r²SCAN molecular dynamics gives one impact of a neutral 14 eV Ar atom on graphite cut parallel to the (0001) plane (θ_i = 45° from the normal, impact parameters b_1 = 1.90 Å and b_2 = 0.92 Å (both top-layer C), T_s = 0 K, depth = 0 at the topmost host atom, negative above) (remark: one trajectory, not a mean) an E_kin of the slab at 1.3 fs of 0.00 eV, an E_kin of the slab at 9.2 fs of 0.00 eV, an E_kin of the slab at 17.2 fs of 0.03 eV, an E_kin of the slab at 25.5 fs of 0.29 eV, an E_kin of the slab at 35 fs of 1.74 eV and an E_kin of the slab at 46.4 fs of 3.26 eV. RPBE//rev-vdW-DF2 predicts that the reaction ScCp2* + AlH(CH3)2Cl* → ScHCp2* + Al(CH3)2Cl* on Al/Sc-terminated Al3Sc(111) (remark: this method puts whole depositions too far uphill) has a reaction energy E_rxn, non-interacting separate adsorbates of -0.15 eV. HSE06-D3(BJ)//r²SCAN+rVV10 predicts that the reaction Br* + H* → HBr(g) (recombinative desorption) at an adatom and the nearest rest atom (Si-Br and Ge-H) on otherwise clean Si(111)-2×2 with adatoms (periodic surface cell, 1.54 nm²) (remark: not checked against measurements) has an energy of reaction to the separated products of 2.39 eV, a reaction energy to the adsorbed products, before desorption of 1.93 eV and a desorption energy of the volatile product of 0.46 eV. ωB97X-D3(BJ) gives the silyl-transfer reaction TaF₅ + Si₂H₆ → Ta(SiH₃)F₄ + SiH₃F in the gas phase a newly formed Ta–Si bond distance in product 1 of 2.62 Å, a Ta-Si Mayer BO (bond formed, product 1) of 0.99, a Hirshfeld partial charge on the Ta atom of the first product of 0.83 e, a r_Si–F (new bond in product 2) of 1.61 Å, a Mayer bond order of the second product's new silicon–fluorine bond of 1.06 and a Hirshfeld charge of the silicon atom in the second product of 0.43 e. transition-state theory on optB88-vdW//r²SCAN+rVV10 gives (3-aminopropyl)triethoxysilane adsorbed on TiN (100), bare (at a gas pressure of 10 Pa, in a 1.16 nm² simulation cell) (remark: not checked against measurements; crowded by its periodic images) a log₁₀ of the equilibrium fractional surface coverage of the undissociated molecule at 250 °C, reactions excluded of 0.0. ωB97X-D3(BJ) gives the silyl-transfer reaction TiBr₄ + SiHCl₃ → Ti(SiCl₃)Br₃ + HBr in the gas phase a Ti–Br bond distance (reacting bond, first reactant) of 2.30 Å, a Ti–Br Mayer bond order in the first reactant (reacting bond) of 1.24, an atomic charge of Ti in the first reactant from Hirshfeld population analysis of 0.30 e, an internuclear distance of the reacting H–Si bond in the second reactant of 1.47 Å and a Mayer bond order (MBO) of the reactive H–Si bond in the second reactant of 0.94. DD-r²SCAN gives a Ni atom occupying a Hf lattice site (Ni_Hf) in monoclinic HfO₂ in P2₁/c (total magnetic moment 2 μB for q = -2 and 1 μB for q = -3) (remark: the host also self-traps holes; such values missed their lab check) a photon energy of vertical emission on hole capture at charge -3, if radiative of 4.58 eV. r²SCAN + harmonic transition-state theory gives diffusion of interstitial B in CuAl₂ in I4/mcm (parallel to [001], where diffusion is fastest, B₂H₆ and H₂ partial pressures of 1 bar each, dilute-solution approximation, ignoring compound formation) (remark: not checked against measurements; beyond the dilute limit, so only a formal value) a log₁₀[Φ/(atoms m⁻¹ s⁻¹)] at 800 °C of 21.3. transition-state theory on optB88-vdW//r²SCAN+rVV10 predicts that the reaction Hf(MeCp)2Me(OMe) → Hf(MeCp)2(OMe)* + Me* (Hf(MeCp)2Me(OMe) = methoxo(methyl)bis(methylcyclopentadienyl)hafnium) at a full inhibitor layer of 3-hexyne (bound by hexyne → C6H9* + ½ H2; 3.4 per nm²), less one molecule per cell, on bare W(110) (1.48 nm² cell, gas at 10 Pa) (remark: not checked against measurements; from a constrained structure, not a true saddle; the product can fall back, so it assumes a further step that takes 1 s; with estimated vibrations) has a log₁₀ of the net reaction rate per surface site (s⁻¹) at 150 °C, side reactions ignored of -21.0, a log₁₀ of the net reaction rate per surface site (s⁻¹) at 250 °C, side reactions ignored of -20.3 and a log₁₀ of the net reaction rate per surface site (s⁻¹) at 350 °C, side reactions ignored of -19.8. r²SCAN on HSE06 geometries gives the vacancy-N pair (V_O–N_O) in wurtzite ZnO in P6₃mc (q = +2, S = 1/2, approximate Cs symmetry) a sum of N atomic spin populations of 0.59 electrons, a sum of O atomic spin populations of 0.26 electrons and a sum of Zn atomic spin populations of 0.16 electrons. HSE06 on r²SCAN geometries gives an O atom (bonded to 2 In and 2 Zn; 3.59 Å from the defect) at an O vacancy (charge +2; the missing O was bonded to 2 In and 2 Zn; nearest metals Zn at 2.0 Å, Zn at 2.4 Å, In at 2.4 Å, In at 2.7 Å and Zn at 3.0 Å) in amorphous In-Ga-Zn oxide (In:Ga:Zn = 5:1:6) (remark: such values missed their lab check; a learned potential made the glass) a ¹⁷O quadrupole coupling constant (C_Q) of 2.63 MHz. r²SCAN+rVV10 predicts that tetrakis(dimethylamido)molybdenum adsorbed on wz-CoO(0001) with 5.7 bridging OH nm⁻², as a model of the native oxide on cobalt (simulation cell cross-section 1.40 nm²) (remark: not checked against measurements; an electron probably moves on adsorption; includes a rearrangement of the surface) has a molecular adsorption energy (negative if bound) of -2.00 eV. LDA gives polar orthorhombic (Pca21) HfO2 with Sr on 3.12% of the cation sites and compensating vacancies on 1.56% of the O sites (clamped to the polar phase's (111) plane at -1% biaxial strain, in its own lowest orientation, one quasi-random Hf31SrO63 cell) (remark: not checked against measurements) a shortest pseudocubic lattice parameter of 4.965 Å, an intermediate-length cell edge in the pseudocubic setting of 5.002 Å and a long-axis lattice parameter of the pseudocubic cell of 5.171 Å. harmonic transition-state theory on RPBE//rev-vdW-DF2 predicts that OC(O)C(O)CC(O)O* → OC(O)CC(O)CO* + O* on Cu(111) (remark: a lower path, on which other bonds change too, may exist) has a log₁₀ of the forward rate constant k_f (s⁻¹) at 200 °C of -1.2, a log₁₀ of the forward rate constant k_f (s⁻¹) at 300 °C of 1.3, a log₁₀ of the forward rate constant k_f (s⁻¹) at 400 °C of 3.1 and a log₁₀(k_−1/s⁻¹), reverse step, per site with θ = 1 for each reacting adsorbate, T = 300 °C of 5.9. LAK predicts that LiLuSn in P6₃mc (r²SCAN geometry) has a Fermi velocity averaged over the Fermi surface of 4.81 ×10⁵ m/s. r²SCAN + T-matrix and Boltzmann transport predicts that a Ca atom occupying a C lattice site (Ca_C) in 4H-SiC (4H polytype, hexagonal (h) C site, charge -1, 1 unpaired electron, Ca relaxed off the site, no free-carrier scattering, averaged over directions) (remark: this method missed its lab check on dopants that give free carriers; the defect's scattering is probably a little low; leaves out scattering by the defect's spin or reorientation; rough, as an atom is too loosely held to be harmonic; its structure depends on the supercell's size) has a κ_L at 300 K with 1 × 10¹⁷ defects/cm³ of 427 W/mK, a k_L (300 K, defect conc. 1e18 cm⁻³) of 411 W/mK, a lattice thermal conductivity at 300 K for a defect concentration of 1 × 10¹⁹ cm⁻³ of 315 W/mK and a phonon thermal conductivity at 300 K and a defect density of 1 × 10²⁰ cm⁻³ of 145 W/mK.